When a surface Mo atom (bonded to H and 10 Mo; level with the adsorbate-free surface's top heavy atom) beside reacted AlHMe2 (split into CH3Al (on Mo), H (on Mo) and CH3 (on Mo)) on bare Mo(110) (coverage 0.89 per nm²) is calculated with r²SCAN ΔSCF on r²SCAN+rVV10 geometries (remark: its lab check passed, but had no case like this; other products may be lower), the core-level Mo 3d5/2 binding energy (from the Fermi level, calibrated to one measured line) is 227.75 eV, the core-level Mo 3d5/2 binding-energy shift (relative to the substrate's own line) is -0.14 eV, the initial-state part of the Mo 3d5/2 shift (relative to the substrate's own line) is -0.01 eV and the final-state (screening) part of the Mo 3d5/2 shift (relative to the substrate's own line) is -0.13 eV.